Formula & Case & Theory & Remark & E_f + Em (lowest formation energy, long-range migration barrier), q = +1 [eV] \\
\hline
H_i in a melt-quenched a-InGaZnO4 model, dT/dt = -270 K/ps during the quench & mean across samples, EF at CBM, reservoir ½H2 & DD-PBE0 & a learned potential made the glass; the activation energy is too high, to judge by measurements & 0.66 \\